Calculations on a Ga atom (neighbours O at 1.80, 1.81 and 1.91 Å; nearest metal Ga at 2.97 Å; 1.84 Å from the defect) with the most spin in its sphere at an O vacancy (charge +1; the missing O was bonded to 1 In and 2 Ga; nearest metals In at 1.7 Å, Ga at 1.8 Å, Ga at 2.3 Å, Ga at 3.2 Å and Ga at 3.6 Å) in amorphous InGaZnO4 with a low mass density of 4.75 g cm⁻³ with HSE06 on r2SCAN geometries (remark: a learned potential made the glass; this form is never the stable one in HSE06) yield a s-channel spin population in the atom's projector augmented-wave sphere of 0.064 electrons, a p contribution to the atom's net spin in its projector augmented-wave (PAW) sphere of 0.083 electrons and a d-projected spin population within the atomic PAW sphere of 0.012 electrons.
Calculations on an O atom (neighbours Ga at 1.81 Å (which has 3 O), In at 2.07 Å (5 O), In at 2.17 Å (6 O); 2.75 Å from the defect) at an O vacancy (charge +1; the missing O was bonded to 2 Ga and 1 Zn; nearest metals Ga at 1.7 Å, Ga at 1.8 Å, Zn at 2.0 Å, Ga at 2.7 Å and Zn at 3.4 Å) in amorphous oxide with a metal composition of In:Ga:Zn = 1:3:2 with LAK on r2SCAN geometries (remark: a learned potential made the glass; this form is never the stable one in HSE06) yield a s-channel spin population in the atom's projector augmented-wave sphere of 0.004 electrons and a p contribution to the atom's net spin in its projector augmented-wave (PAW) sphere of 0.044 electrons.
With HSE06 on r2SCAN geometries, we obtain for an In atom (neighbours O at 2.09, 2.14, 2.14, 2.14 and 2.25 Å; nearest metal In at 2.92 Å; 4.5 Å from the defect) at an O vacancy (charge +1; the missing O was bonded to 3 In; nearest metals In at 1.9 Å, In at 2.1 Å, In at 2.7 Å, Zn at 3.0 Å and Zn at 3.3 Å) in amorphous oxide of In and Zn in the atomic ratio 1:1 (remark: a learned potential made the glass; this form is never the stable one in HSE06) a s-channel spin population in the atom's projector augmented-wave sphere of -0.001 electrons, a p contribution to the atom's net spin in its projector augmented-wave (PAW) sphere of 0.000 electrons and a d-projected spin population within the atomic PAW sphere of 0.000 electrons.
Calculations on an In atom (neighbours O at 2.10, 2.14, 2.16, 2.31, 2.37 and 2.38 Å; nearest metal In at 3.34 Å; 4.77 Å from the defect) at an O vacancy (charge +1; the missing O was bonded to 3 In and 1 Ga; nearest metals Ga at 1.7 Å, In at 2.2 Å, In at 2.5 Å, In at 2.9 Å and In at 3.4 Å) in amorphous oxide with a metal composition of In:Ga:Zn = 3:1:1 with HSE06 on r2SCAN geometries (remark: a learned potential made the glass; this form is never the stable one in HSE06) yield a s-channel spin population in the atom's projector augmented-wave sphere of 0.002 electrons, a p contribution to the atom's net spin in its projector augmented-wave (PAW) sphere of 0.001 electrons and a d-projected spin population within the atomic PAW sphere of 0.001 electrons.
Calculations on a Ga atom (neighbours O at 1.84, 1.84 and 1.88 Å; nearest metal Ga at 3.03 Å; 1.98 Å from the defect) with the most spin in its sphere at an O vacancy (charge +1; the missing O was bonded to 2 In, 1 Ga and 1 Zn; nearest metals Ga at 2.0 Å, Zn at 2.5 Å, In at 2.7 Å, In at 3.1 Å and In at 3.6 Å) in amorphous oxide with a metal composition of In:Ga:Zn = 3:2:1 with HSE06 on r2SCAN geometries (remark: a learned potential made the glass; it may ionize in a larger cell; this form is never the stable one in HSE06) yield a s-channel spin population in the atom's projector augmented-wave sphere of 0.105 electrons, a p contribution to the atom's net spin in its projector augmented-wave (PAW) sphere of 0.099 electrons and a d-projected spin population within the atomic PAW sphere of 0.009 electrons.
With r2SCAN meta-GGA, we obtain for an O atom (neighbours Ga at 1.81 Å (which has 3 O), Zn at 1.95 Å (4 O), In at 2.03 Å (5 O); 2.79 Å from the defect) at an O vacancy (charge +1; the missing O was bonded to 2 Ga and 1 Zn; nearest metals Ga at 1.9 Å, Zn at 2.6 Å, Ga at 2.9 Å, Zn at 3.1 Å and Zn at 3.2 Å) in amorphous oxide with a metal composition of In:Ga:Zn = 1:1:2 (remark: a learned potential made the glass; this form is never the stable one in HSE06) a s-channel spin population in the atom's projector augmented-wave sphere of 0.006 electrons and a p contribution to the atom's net spin in its projector augmented-wave (PAW) sphere of 0.053 electrons.
Calculations on a Zn atom (neighbours O at 1.93, 1.94 and 2.03 Å; nearest metal Ga at 2.64 Å; 3.05 Å from the defect) at an O vacancy holding one H (charge 0; as H on metal; the missing O was bonded to 2 Ga and 1 Zn; nearest metals Ga at 1.9 Å, Ga at 2.0 Å, Zn at 2.1 Å, Ga at 2.6 Å and Zn at 3.1 Å) in amorphous Ga-Zn oxide (Ga:Zn = 2:1) with LAK on r2SCAN geometries (remark: a learned potential made the glass; this form is never the stable one in HSE06) yield a s-channel spin population in the atom's projector augmented-wave sphere of 0.040 electrons, a p contribution to the atom's net spin in its projector augmented-wave (PAW) sphere of 0.048 electrons and a d-projected spin population within the atomic PAW sphere of 0.014 electrons.
With r2SCAN meta-GGA, we obtain for an O atom (neighbours Ga at 1.89 Å (which has 4 O), In at 2.16 Å (5 O), In at 2.31 Å (6 O), In at 2.35 Å (6 O); 2.71 Å from the defect) at an O vacancy (charge +1; the missing O was bonded to 1 In and 2 Ga; nearest metals Ga at 2.0 Å, In at 2.1 Å, Ga at 2.6 Å, Ga at 2.9 Å and In at 3.6 Å) in amorphous oxide of In and Ga in the atomic ratio 2:1 (remark: a learned potential made the glass; the structure isn't a minimum in HSE06; it may ionize in a larger cell; this form is never the stable one in HSE06) a s-channel spin population in the atom's projector augmented-wave sphere of 0.005 electrons and a p contribution to the atom's net spin in its projector augmented-wave (PAW) sphere of 0.026 electrons.
Calculations on an H atom (neighbours Zn at 1.73 Å (which has 4 O); nearest O at 2.24 and 2.44 Å) with the most spin in its sphere at interstitial H (charge 0; as H on metal; nearest metals Zn at 1.7 Å, In at 2.6 Å, In at 2.7 Å, Zn at 3.0 Å and Ga at 3.0 Å) in amorphous In-Ga-Zn oxide (In:Ga:Zn = 3:1:2) with LAK on r2SCAN geometries (remark: a learned potential made the glass; the structure isn't a minimum in HSE06; this form is never the stable one in HSE06) yield a s-channel spin population in the atom's projector augmented-wave sphere of 0.263 electrons.
With LAK on r2SCAN geometries, we obtain for a Ga atom (neighbours O at 1.83, 1.84 and 1.88 Å; nearest metal Zn at 2.89 Å; 1.74 Å from the defect) at an O vacancy (charge +1; the missing O was bonded to 1 In, 1 Ga and 1 Zn; nearest metals Ga at 1.7 Å, In at 1.9 Å, Zn at 2.0 Å, Ga at 3.2 Å and Zn at 3.5 Å) in amorphous oxide with a metal composition of In:Ga:Zn = 2:1:1 (remark: a learned potential made the glass; this form is never the stable one in HSE06) a s-channel spin population in the atom's projector augmented-wave sphere of 0.038 electrons, a p contribution to the atom's net spin in its projector augmented-wave (PAW) sphere of 0.054 electrons and a d-projected spin population within the atomic PAW sphere of 0.012 electrons.
Calculations on an H atom (neighbours Ga at 1.60 Å (which has 3 O), Zn at 2.03 Å (4 O); nearest O at 2.52 and 2.71 Å) at an O vacancy holding one H (charge 0; as H on metal; the missing O was bonded to 2 Ga and 1 Zn; nearest metals Zn at 1.9 Å, Ga at 1.9 Å, Ga at 2.3 Å, Zn at 3.3 Å and Ga at 3.3 Å) in amorphous Ga-Zn oxide (Ga:Zn = 1:1) with LAK on r2SCAN geometries (remark: a learned potential made the glass; this form is never the stable one in HSE06) yield a s-channel spin population in the atom's projector augmented-wave sphere of 0.003 electrons.
With HSE06 on r2SCAN geometries, we obtain for an In atom (neighbours O at 2.04, 2.09 and 2.19 Å; nearest metal In at 3.19 Å; 2.46 Å from the defect) with the most spin in its sphere at an O vacancy holding one H (charge 0; as H on metal; the missing O was bonded to 3 In; nearest metals In at 2.1 Å, In at 2.5 Å, In at 2.5 Å, In at 3.3 Å and In at 3.6 Å) in In2O3 (amorphous) (remark: a learned potential made the glass; it may ionize in a larger cell; this form is never the stable one in HSE06) a s-channel spin population in the atom's projector augmented-wave sphere of 0.186 electrons, a p contribution to the atom's net spin in its projector augmented-wave (PAW) sphere of 0.098 electrons and a d-projected spin population within the atomic PAW sphere of -0.001 electrons.
With r2SCAN meta-GGA, we obtain for a Zn atom (neighbours O at 1.94, 2.01, 2.03 and 2.08 Å; H at 1.73 Å; nearest metal Ga at 2.72 Å; 1.73 Å from the defect) at interstitial H (charge 0; as H on metal; nearest metals Zn at 1.7 Å, Zn at 1.9 Å, Zn at 2.9 Å, Zn at 3.0 Å and Ga at 3.1 Å) in amorphous oxide of Ga and Zn in the atomic ratio 1:2 (remark: a learned potential made the glass; this form is never the stable one in HSE06) a s-channel spin population in the atom's projector augmented-wave sphere of -0.011 electrons, a p contribution to the atom's net spin in its projector augmented-wave (PAW) sphere of 0.001 electrons and a d-projected spin population within the atomic PAW sphere of 0.091 electrons.
With r2SCAN meta-GGA, we obtain for an In atom (neighbours O at 2.04, 2.12, 2.17, 2.21 and 2.25 Å; nearest metal In at 3.13 Å; 3.01 Å from the defect) at an O vacancy holding one H (charge 0; as H on metal; the missing O was bonded to 3 In and 1 Ga; nearest metals In at 2.2 Å, Ga at 2.5 Å, In at 2.7 Å, In at 2.9 Å and Zn at 3.4 Å) in amorphous oxide with a metal composition of In:Ga:Zn = 5:1:6 (remark: a learned potential made the glass; it may ionize in a larger cell; this form is never the stable one in HSE06) a s-channel spin population in the atom's projector augmented-wave sphere of 0.003 electrons, a p contribution to the atom's net spin in its projector augmented-wave (PAW) sphere of 0.002 electrons and a d-projected spin population within the atomic PAW sphere of 0.001 electrons.
Calculations on an O atom (neighbours Ga at 1.84 Å (which has 4 O), Ga at 1.91 Å (4 O), Zn at 2.15 Å (4 O); 1.6 Å from the defect) at an O vacancy (charge +1; the missing O was bonded to 3 Ga; nearest metals Ga at 1.6 Å, Ga at 2.0 Å, Ga at 2.1 Å, Zn at 3.1 Å and Ga at 3.1 Å) in amorphous oxide of Ga and Zn in the atomic ratio 5:1 with LAK on r2SCAN geometries (remark: a learned potential made the glass; this form is never the stable one in HSE06) yield a s-channel spin population in the atom's projector augmented-wave sphere of 0.006 electrons and a p contribution to the atom's net spin in its projector augmented-wave (PAW) sphere of 0.051 electrons.
With LAK on r2SCAN geometries, we obtain for a Ga atom (neighbours O at 1.82, 1.84 and 1.84 Å; nearest metal Ga at 3.16 Å; 1.8 Å from the defect) with the most spin in its sphere at an O vacancy (charge +1; the missing O was bonded to 1 In and 2 Ga; nearest metals Ga at 1.8 Å, In at 2.1 Å, Ga at 2.6 Å, Ga at 3.4 Å and Ga at 3.7 Å) in amorphous oxide with a metal composition of In:Ga:Zn = 2:3:1 (remark: a learned potential made the glass; this form is never the stable one in HSE06) a s-channel spin population in the atom's projector augmented-wave sphere of 0.049 electrons, a p contribution to the atom's net spin in its projector augmented-wave (PAW) sphere of 0.063 electrons and a d-projected spin population within the atomic PAW sphere of 0.010 electrons.
With r2SCAN meta-GGA, we obtain for an O atom (neighbours In at 2.10 Å (which has 4 O), In at 2.10 Å (5 O), Zn at 2.12 Å (4 O), In at 2.18 Å (5 O); 2.77 Å from the defect) at an O vacancy (charge +1; the missing O was bonded to 4 In; nearest metals In at 1.9 Å, In at 2.1 Å, In at 2.1 Å, In at 2.5 Å and Zn at 3.2 Å) in amorphous oxide with a metal composition of In:Ga:Zn = 5:1:3 (remark: a learned potential made the glass; the structure isn't a minimum in HSE06; it may ionize in a larger cell; this form is never the stable one in HSE06) a s-channel spin population in the atom's projector augmented-wave sphere of 0.007 electrons and a p contribution to the atom's net spin in its projector augmented-wave (PAW) sphere of 0.046 electrons.
With LAK on r2SCAN geometries, we obtain for an In atom (neighbours O at 2.05, 2.09, 2.12, 2.18 and 2.19 Å; nearest metal Ga at 3.12 Å; 4.66 Å from the defect) at an O vacancy (charge +1; the missing O was bonded to 3 Ga; nearest metals Ga at 1.8 Å, Ga at 2.5 Å, Ga at 2.7 Å, In at 3.0 Å and Ga at 3.3 Å) in amorphous oxide of In and Ga in the atomic ratio 1:1 (remark: a learned potential made the glass; it may ionize in a larger cell; this form is never the stable one in HSE06) a s-channel spin population in the atom's projector augmented-wave sphere of 0.006 electrons, a p contribution to the atom's net spin in its projector augmented-wave (PAW) sphere of 0.002 electrons and a d-projected spin population within the atomic PAW sphere of 0.001 electrons.
With r2SCAN meta-GGA, we obtain for an O atom (neighbours Zn at 1.92 Å (which has 4 O), Ga at 2.02 Å (5 O), In at 2.26 Å (5 O), In at 2.37 Å (5 O); 2.54 Å from the defect) at an O vacancy (charge +1; the missing O was bonded to 2 In and 2 Zn; nearest metals In at 1.8 Å, Zn at 1.8 Å, Zn at 2.4 Å, In at 2.4 Å and Zn at 3.7 Å) in amorphous oxide with a metal composition of In:Ga:Zn = 2:1:3 (remark: a learned potential made the glass; it may ionize in a larger cell; this form is never the stable one in HSE06) a s-channel spin population in the atom's projector augmented-wave sphere of 0.005 electrons and a p contribution to the atom's net spin in its projector augmented-wave (PAW) sphere of 0.061 electrons.
Calculations on a Ga atom (neighbours O at 1.90, 1.92, 1.95 and 2.02 Å; nearest metal Ga at 2.69 Å; 1.82 Å from the defect) with the most spin in its sphere at an O vacancy holding one H (charge 0; as H on metal; the missing O was bonded to 3 Ga; nearest metals Ga at 1.8 Å, Ga at 2.0 Å, Ga at 2.1 Å, Ga at 3.2 Å and Ga at 3.4 Å) in Ga2O3 (amorphous) with r2SCAN meta-GGA (remark: a learned potential made the glass; this form is never the stable one in HSE06) yield a s-channel spin population in the atom's projector augmented-wave sphere of 0.104 electrons, a p contribution to the atom's net spin in its projector augmented-wave (PAW) sphere of 0.096 electrons and a d-projected spin population within the atomic PAW sphere of 0.011 electrons.
With r2SCAN meta-GGA, we obtain for an In atom (neighbours O at 2.03, 2.13, 2.15, 2.17 and 2.24 Å; nearest metal Ga at 3.17 Å; 4.13 Å from the defect) at an O vacancy (charge +1; the missing O was bonded to 1 In, 2 Ga and 1 Zn; nearest metals Ga at 1.9 Å, Zn at 2.0 Å, In at 2.3 Å, Ga at 2.5 Å and Ga at 3.1 Å) in amorphous oxide with a metal composition of In:Ga:Zn = 1:2:1 (remark: a learned potential made the glass; this form is never the stable one in HSE06) a s-channel spin population in the atom's projector augmented-wave sphere of 0.005 electrons, a p contribution to the atom's net spin in its projector augmented-wave (PAW) sphere of 0.001 electrons and a d-projected spin population within the atomic PAW sphere of 0.001 electrons.
With r2SCAN meta-GGA, we obtain for a Ga atom (neighbours O at 1.82, 1.82 and 1.83 Å; nearest metal Ga at 2.90 Å; 1.79 Å from the defect) at an O vacancy (charge +1; the missing O was bonded to 2 Ga and 1 Zn; nearest metals Ga at 1.8 Å, Ga at 2.0 Å, Zn at 2.6 Å, Zn at 3.0 Å and Zn at 3.4 Å) in amorphous Ga-Zn oxide (Ga:Zn = 1:5) (remark: a learned potential made the glass; this form is never the stable one in HSE06) a s-channel spin population in the atom's projector augmented-wave sphere of 0.030 electrons, a p contribution to the atom's net spin in its projector augmented-wave (PAW) sphere of 0.061 electrons and a d-projected spin population within the atomic PAW sphere of 0.016 electrons.
With HSE06 on r2SCAN geometries, we obtain for an H atom (neighbours Zn at 1.71 Å (which has 4 O), Zn at 1.85 Å (3 O), In at 1.96 Å (4 O); nearest O at 2.42 and 2.52 Å) at an O vacancy holding two H (charge +1; as two H on metals; the missing O was bonded to 1 In and 3 Zn; nearest metals Zn at 1.7 Å, In at 1.9 Å, Zn at 2.2 Å, Zn at 2.7 Å and In at 3.2 Å) in amorphous oxide of In and Zn in the atomic ratio 1:2 (remark: a learned potential made the glass; this form is never the stable one in HSE06) a s-channel spin population in the atom's projector augmented-wave sphere of 0.113 electrons.
With r2SCAN meta-GGA, we obtain for a Ga atom (neighbours O at 1.84, 1.88 and 1.89 Å; H at 1.58 Å; nearest metal Ga at 2.77 Å; 1.58 Å from the defect) at an O vacancy holding one H (charge 0; as H on metal; the missing O was bonded to 1 In and 2 Ga; nearest metals Ga at 1.8 Å, Ga at 2.0 Å, In at 2.1 Å, Ga at 3.6 Å and Ga at 3.6 Å) in amorphous oxide of In and Ga in the atomic ratio 1:5 (remark: a learned potential made the glass; it may ionize in a larger cell; this form is never the stable one in HSE06) a s-channel spin population in the atom's projector augmented-wave sphere of 0.007 electrons, a p contribution to the atom's net spin in its projector augmented-wave (PAW) sphere of 0.011 electrons and a d-projected spin population within the atomic PAW sphere of 0.005 electrons.